Calculated properties

At the r2SCAN with independent particles and HSE06's gap, at 589 nm level, K4SeS [R-3m] shows a Δn at 589 nm (for hν < direct Eg) of 0.001 and a refractive index n at 589 nm (below the direct band gap) of 1.86. According to r2SCAN+rVV10 with independent particles and HSE06's gap, at 589 nm, Ge2S3 [Cmcm] has a Δn at 589 nm (for hν < direct Eg) of 0.130 and a refractive index n at 589 nm (below the direct band gap) of 2.58. According to r2SCAN with independent particles and HSE06's gap, at 589 nm, Cs5Hg6Sn5F29 [P2/m] has a Δn at 589 nm (for hν < direct Eg) of 0.451 and a refractive index n at 589 nm (below the direct band gap) of 1.78. At the r2SCAN with independent particles and HSE06's gap, at 589 nm level, AcTeBr [Pmmn] shows a Δn at 589 nm (for hν < direct Eg) of 0.342 and a refractive index n at 589 nm (below the direct band gap) of 2.34. At the r2SCAN+rVV10 with independent particles and HSE06's gap, at 589 nm level, CaB2O4(I) shows a Δn at 589 nm (for hν < direct Eg) of 0.107 and a refractive index n at 589 nm (below the direct band gap) of 1.65. At the r2SCAN+rVV10 with independent particles and HSE06's gap, at 589 nm level, Si3Cl4F4 [Cc] shows a Δn at 589 nm (for hν < direct Eg) of 0.213 and a refractive index n at 589 nm (below the direct band gap) of 1.76. According to r2SCAN with independent particles and HSE06's gap, at 589 nm, CaAsO2Cl [P21/m] has a Δn at 589 nm (for hν < direct Eg) of 0.176 and a refractive index n at 589 nm (below the direct band gap) of 1.91. At the r2SCAN with independent particles and HSE06's gap, at 589 nm level, TiTa2O7 [Cm] shows a Δn at 589 nm (for hν < direct Eg) of 0.056 and a refractive index n at 589 nm (below the direct band gap) of 2.17. According to r2SCAN+rVV10 with independent particles and HSE06's gap, at 589 nm, In3Ta3O6(BO3)2 [P-62m] has a Δn at 589 nm (for hν < direct Eg) of 0.041 and a refractive index n at 589 nm (below the direct band gap) of 2.40. At the r2SCAN+rVV10 with independent particles and HSE06's gap, at 589 nm level, Cu6W5S10Br6 [Cm] shows a Δn at 589 nm (for hν < direct Eg) of 0.503 and a refractive index n at 589 nm (below the direct band gap) of 2.92. According to r2SCAN+rVV10 with independent particles and HSE06's gap, at 589 nm, SnBrCl [Pnma] has a Δn at 589 nm (for hν < direct Eg) of 0.112 and a refractive index n at 589 nm (below the direct band gap) of 2.47. According to r2SCAN with independent particles and HSE06's gap, at 589 nm, Sr3Al2O6 [I4/mmm] has a Δn at 589 nm (for hν < direct Eg) of 0.026 and a refractive index n at 589 nm (below the direct band gap) of 1.82.